First-principles data

| crystal | system | method | remark | result |
|---|---|---|---|---|
| adsorbed CH3 on Rh(211) | - | detailed balance with unit sticking on optB88-vdW//rev-vdW-DF2 | the same calculation in rev-vdW-DF2 missed its lab check on binding energies | base-10 logarithm of the desorption rate constant in s⁻¹ at 200 °C -7.9; base-10 logarithm of the desorption rate constant in s⁻¹ at 300 °C -3.7; base-10 logarithm of the desorption rate constant in s⁻¹ at 400 °C -0.8 |
| alpha-cristobalite SiO2 (101) surface, single silanol coverage 4.9 /nm² | reaction O-AlMeCl* + H2O + H2O → O-AlCl(OH)* + CH4 + H2O (co-reactant's ligand exchange; following O-H* + AlMe2Cl → O-AlMeCl* + CH4; the grafted Al is bonded to one O and one OH of the surface), 1.63 nm² supercell | ωB97M-V//r²SCAN+rVV10 | not checked against measurements | co-adsorption energy of both molecules before reaction, negative if bound -1.63 eV; E_rxn (separated products vs. separated reactants) -0.66 eV; ΔE_rxn from the separated reactants to the separated products, at the most favourable site found -1.55 eV; E(adsorbed products) − E(separated reactants), before desorption -2.36 eV; total desorption energy of the two gaseous products 1.70 eV |
| underdense amorphous InGaZnO4 of density 5.24 g/cm³ | O atom (bonded to 3 In; 3.49 Å from the defect) at interstitial H (charge -1; as H on metal; nearest metals Ga at 1.6 Å, Ga at 2.5 Å, In at 2.7 Å, Ga at 3.2 Å and Ga at 3.8 Å) | HSE06 on r²SCAN geometries | such values missed their lab check; a learned potential made the glass; usually not the lowest form at this charge | ¹⁷O C_Q 6.04 MHz |
| gas-phase dissociative ionization e⁻ + S(OMe)2 → S(OMe) + OCH3⁺ (rearranged) + 2 e⁻ | - | r²SCAN-D4//ωB97X-D3(BJ) | not checked against measurements | thermodynamic threshold (T = 0 K) 9.94 eV |